First-principles data

When TiCoGa5 [#123] (+1% uniaxial deformation along [001]) is calculated with rev-vdW-DF2, the near-Fermi-level density of states (DOS, window half-width ≈ 0.2 eV) is 0.409 states/eV per atom, the strain energy per atom is 0.152 meV/atom and the tension-positive uniaxial stress is 1.310 GPa.